## ZB GaAs, interstitial hydrogen atom (H_i), charge 0, spin 1/2, about C3v symmetry, nucleus: As with 4 Ga at 2.44 to 2.45 Å, 8.54 Å from the atom with the most spin, mean of 3 alike
PBEsol on HSE06 geometries results
remark: this charge is never the stable one; the isotropic part lacks core polarization; in a test radical the isotropic part was over 25% off the all-electron value
⁷⁵As isotropic hfcc: 61.5 MHz
⁷⁵As anisotropic HFCC (A∥ − A_iso)/2: 2.48 MHz